HSE gives the Be_Ga-Va_As complex in zincblende gallium monoarsenide [F-43m, #216] (μ_tot(q = 0) = 0 μB, μ_tot(q = -1) = 1 μB, q = 0 in a metastable atomic configuration) (remark: one charge is never the lowest (negative U); such energies were too low in their lab check) a vertical absorption energy for exciting an electron from the defect at charge -1 to the conduction band of 0.62 eV and a vertical emission energy for recombination of a valence band hole with the defect in charge state -1 of 0.72 eV.
DD-PBE0 on HSE06 geometries gives Ti on Hf's site next to interstitial H in HfZrO4 [Pc] (polar orthorhombic phase, Hf and Zr in alternate (001) planes, charge -3, spin 1, about C1 symmetry, nucleus: Hf with 7 O at 2.06 to 2.23 Å, 3.47 Å from the atom with the most spin) a N↑ − N↓ in the atom's Voronoi cell of 0.006 electrons.